Simulation summary

PBEsol run on HfVZnGa (F222) finished: density of states within about 0.4 eV of the Fermi level = 0.711 states/eV per atom, highest zone-centre vibration of the computed cell = 253.2 cm⁻¹
LDA run on VRh₃ (Pm3̄m, #221) finished: density of states within about 0.4 eV of the Fermi level = 0.765 states/eV per atom
PBEsol+SOC run on SnMo₃Se₈ (R3̄, #148) finished: density of states within about 0.4 eV of the Fermi level = 0.651 states/eV per atom, largest spin moment on one atom = 1.079 μB, largest orbital moment on one atom, in size = 0.008 μB
PBEsol run on FeRu₂In (R3̄m, #166) finished: density of states within about 0.4 eV of the Fermi level = 0.875 states/eV per atom, shear modulus (Hill average) = 77.84 GPa, Young's modulus (Hill average) = 208.4 GPa, elastic constant C11 = 337.0 GPa, elastic constant C12 = 164.6 GPa, elastic constant C13 = 145.4 GPa